formula & system & functional & remark & shortest C–C distance [Å] & smallest distance between carbon and nickel atoms [Å] & smallest distance between carbon and aluminum atoms [Å] & shortest Ni–Ni distance [Å] & smallest distance between nickel and aluminum atoms [Å] & shortest Al–Al distance [Å] \\
\hline
a-Ni₃₆Al₅₄C₁₀ & melt-quenched & PBEsol & some light atoms bonded to each other; not fully relaxed; a learned potential made the glass & 1.34 & 1.82 & 1.96 & 2.36 & 2.20 & 2.51 \\